Calculated properties

tetragonal YCo2BGe (I4mm, #107) was studied in r2SCAN, where its unit-cell parameter a equals 3.716 Å, its lattice parameter c equals 9.751 Å, its theoretical density equals 7.158 g/cm^3, its ⟨d_NN⟩ equals 2.259 Å and its shortest interatomic distance d_min equals 2.042 Å.
The neutral titanium vacancy in monoclinic La5Ti2O12 (C2/m, #12) (38-atom supercell, elemental reference states) was studied in AM05 (remark: doubtful: it includes the strain energy of another functional's geometry), where its ΔE_f equals 15.19 eV.